{"formula": "V6PN2", "sg": "P-31m", "case": "P-31m order with 67% unlike pairs", "xc": "DFT (LDA)", "volume per atom [Å^3/atom]": 11}